Calculated properties

At the r²SCAN+rVV10//rev-vdW-DF2 level, the reaction Ir(EtCp)(CO)2* → Ir(CO)2* + (EtCp)* on Ir(111) precovered with 5.6 CO per nm² (1.61 nm² cell) (remark: the same calculation in rev-vdW-DF2 missed its lab check on clean surfaces' barriers) shows a transition-state energy relative to the adsorbed reactant of 0.22 eV.